r2SCAN+rVV10 predicts that CsRbSn2Br6 [#38] has a total magnetic moment per atom of 0.00 μB per atom.

HSE predicts that ThTe2 [#225] has a total magnetic moment per atom of 0.00 μB per atom.

r²SCAN predicts that LaScGeH [#139] has a total magnetic moment per atom of 0.00 μB per atom.

r²SCAN predicts that Y3Cu2Si4 [#189] has a total magnetic moment per atom of 0.00 μB per atom.

r2SCAN+rVV10 gives MgCuGa [#62] a total magnetic moment per atom of 0.00 μB per atom.

GGA-PBEsol gives Heusler CuAuZn2 [Fm-3m] a total magnetic moment per atom of 0.00 μB per atom.

r²SCAN predicts that AgOsO3 [#227] has a total magnetic moment per atom of 0.00 μB per atom.

r²SCAN predicts that NiBeSi [Pnma] has a total magnetic moment per atom of 0.00 μB per atom.

r²SCAN gives K2PtBr6 [#87] a total magnetic moment per atom of 0.00 μB per atom.

r²SCAN predicts that Li15Cu8Sn6 [#225] has a total magnetic moment per atom of 0.00 μB per atom.

r²SCAN gives CaAlNbO5 [#9] a total magnetic moment per atom of 0.00 μB per atom.

rev-vdW-DF2 gives tsumoite (BiTe) a total magnetic moment per atom of 0.00 μB per atom.

HSE predicts that KSeO2F [P21/m] has a total magnetic moment per atom of 0.00 μB per atom.

r2SCAN+rVV10 gives Mg4Rh2ZnSn [P4/mmm] a total magnetic moment per atom of 0.00 μB per atom.

r2SCAN+rVV10 gives Cs2BaO2 [#164] a total magnetic moment per atom of 0.00 μB per atom.

r2SCAN+rVV10 gives AgGe3SbTe5 [#160] a total magnetic moment per atom of 0.00 μB per atom.

r²SCAN predicts that Yb2SnH2 [#139] (remark: the magnetic order is undecided) has a total magnetic moment per atom of 0.08 μB per atom.

r²SCAN gives CuN3 [#141] a total magnetic moment per atom of 0.00 μB per atom.

r²SCAN gives ZrNb6Zn [#47] a total magnetic moment per atom of 0.00 μB per atom.

r²SCAN gives δ-YH2 a total magnetic moment per atom of 0.00 μB per atom.

r2SCAN+rVV10 gives SiBr2 [#62] a total magnetic moment per atom of 0.00 μB per atom.

r²SCAN predicts that GdIrBeH2 [#194] (remark: the magnetic order is undecided) has a total magnetic moment per atom of 1.45 μB per atom.

r²SCAN gives CaAl2Ge2 [P-3m1] a total magnetic moment per atom of 0.00 μB per atom.

r²SCAN predicts that Mg2Ir3Al [#194] has a total magnetic moment per atom of 0.00 μB per atom.

r²SCAN predicts that Li6Pt7Al16 [R-3m] has a total magnetic moment per atom of 0.00 μB per atom.

r2SCAN+rVV10 predicts that TlInI2 [#38] has a total magnetic moment per atom of 0.00 μB per atom.

r²SCAN predicts that Ba3YSb2O9 [#71] has a total magnetic moment per atom of 0.00 μB per atom.

optB86b-vdW predicts that Hg3(BF4)F [#1] has a total magnetic moment per atom of 0.00 μB per atom.

r²SCAN gives Li2HCl [#166] a total magnetic moment per atom of 0.00 μB per atom.

r²SCAN predicts that CaZn2AsP [P21/m] has a total magnetic moment per atom of 0.00 μB per atom.

HSE predicts that InGeTe3 [R-3] has a total magnetic moment per atom of 0.00 μB per atom.

r²SCAN predicts that Li2ZrTeO6 [R-3] has a total magnetic moment per atom of 0.00 μB per atom.